Simulation summary

When the (1 1 0) surface of Y3Ru2Au (space group P4/mmm, No. 123) (t_film = 12.0 Å) is calculated with DFT-PBEsol, the computed electronic band gap is 0.00 eV.

We ran DFT-HSE06 on a neutral vanadium-on-titanium antisite (site 2 of 2) in Ti3V2C5 (space group C2/m, No. 12) (30-atom host supercell, chemical potentials taken from the elemental phases) (remark: doubtful: it includes the strain energy of another functional's geometry) and found that its E_form is 1.07 eV.

We ran mTASK on the (1 1 0) surface of Ca4AuZn (space group P4/mmm, No. 123) (t_film = 10.3 Å) and found that its vacuum work function is 2.26 eV.

We ran PET-OMat-S (machine-learned potential) on Cs4Mg2Cd2SbAs3 (space group Fmm2, No. 42) and found that its ΔHf is -0.52 eV/atom.